Simulation summary

## monoclinic K₂TeBr₆
r2SCAN shifted to the HSE06 gap+SOC results
calculated onset above band gap: 0.18 eV
onset of direct absorption at 10 per μm: 2.94 eV
direct absorption at 589 nm: 0.00 per μm
efficiency of an ideal solar cell 0.5 μm thick by direct absorption: 7.2 %

## CsCrP2Se4S3 (C2)
r2SCAN+rVV10 shifted to the HSE06 gap results
calculated onset above band gap: 0.07 eV
onset of direct absorption at 10 per μm: 2.99 eV
direct absorption at 589 nm: 0.00 per μm
efficiency of an ideal solar cell 0.5 μm thick by direct absorption: 7.7 %

## BiScS₃ (P2₁/m, #11)
r2SCAN shifted to the HSE06 gap+SOC results
calculated onset above band gap: 0.32 eV
onset of direct absorption at 10 per μm: 2.61 eV
direct absorption at 589 nm: 8.9 per μm
efficiency of an ideal solar cell 0.5 μm thick by direct absorption: 20.6 %

## Ag₃TeS₃I (R3m, #160)
r2SCAN+rVV10 shifted to the HSE06 gap results
calculated onset above band gap: 0.22 eV
onset of direct absorption at 10 per μm: 2.63 eV
direct absorption at 589 nm: 1.1 per μm
efficiency of an ideal solar cell 0.5 μm thick by direct absorption: 19.3 %